[r²SCAN+rVV10] (110) Sn2K2S5 surface (C2/c): γ_surf = 0.3 J/m²
[r²SCAN+rVV10] CuSb2F12 (P-1), (100) surface: γ_surf = 0.3 J/m²
[DFT (r2SCAN)] Lu6Ni2Sn (Immm), (110) surface, no spin: γ_surf = 1.2 J/m²
[DFT (r2SCAN)] Ta3O8 (Pmma), (001) surface: γ_surf = 0.7 J/m²
[DFT (r2SCAN)] LiLa2NbO6 (P21/c), (111) surface (remark: perhaps lowered by a distortion): γ_surf = 1.0 J/m²
[r²SCAN+rVV10] AgIn3P2Te2 (P-4m2), (001) surface: γ_surf = 0.3 J/m²
[DFT (r2SCAN)] Mg2Ga (P-62c), (11-20) surface: γ_surf = 0.8 J/m²
[r²SCAN+rVV10] (001) IrBa2O5 surface (Pnma): γ_surf = 0.7 J/m²
[r²SCAN+rVV10] (001) SnHgAg2Se2S2 surface (C2): γ_surf = 0.4 J/m²
[DFT (r2SCAN)] (10-10) InLuO3 surface (P6_3cm): γ_surf = 1.2 J/m²
[r²SCAN+rVV10] (010) PtBaAs2 surface (Cmcm): γ_surf = 0.8 J/m²
[r²SCAN+rVV10] (110) SnOsTh2 surface (Fm-3m): γ_surf = 0.4 J/m²